First-principles data

[HISS] V_O with 2 added H near the m-HfO2(001)/a-SiO2 interface, interface 1, 1.5 Å deep in the monoclinic HfO2 (remark: one site in one model; a lower state of another sort isn't counted; not checked against measurements): total binding energy with respect to 2 isolated H atoms (positive = stable), with the charge state held at +2 = 6.33 eV, binding energy (positive if bound) relative to 2 free H atoms (Fermi level at mid-gap of monoclinic HfO2) = 6.33 eV
[DFT-HSE06] O vacancy with added 2 H near the interface of SiO2 on Si(001) (model 3), a-SiO2 side of interface 1, d = 0.4 Å (remark: one site in one model; not checked against measurements): total binding energy with respect to 2 isolated H atoms (positive = stable), with the charge state held at +2 = 6.16 eV, total binding energy with respect to 2 isolated H atoms (positive = stable), with the charge state held at 0 = 4.95 eV, binding energy w.r.t. 2 gas-phase H atoms (positive when bound), Fermi level at the valence band edge of Si = 4.95 eV, Eb relative to 2 isolated H atoms (Eb > 0 if bound), EF at midgap of Si = 4.95 eV, Eb relative to 2 isolated H atoms (Eb > 0 if bound), EF at the conduction band minimum of Si = 4.95 eV
[HISS] O vacancy with added 2 H near the interface of SiO2 on the polar faces of 4H-SiC, 3.1 Å into the a-SiO2 from interface 1, (0001) Si face of 4H-SiC in contact with SiO2 (remark: one site in one model; not checked against measurements): total binding energy with respect to 2 isolated H atoms (positive = stable), with the charge state held at +2 = 6.23 eV, binding energy (positive if bound) relative to 2 free H atoms (Fermi level at the VBM of 4H-SiC) = 6.23 eV
[HISS] an O vacancy with added 2 H near the interface of amorphous HfO2 on amorphous Al2O3, 0.1 Å into the amorphous Al2O3 from interface 1 (remark: one site in one model; the defect moves or rebonds away from this site; a lower structure may be missing; a nearby site is lower; a lower state of another sort isn't counted; not checked against measurements): total binding energy with respect to 2 isolated H atoms (positive = stable), with the charge state held at +2 = 3.29 eV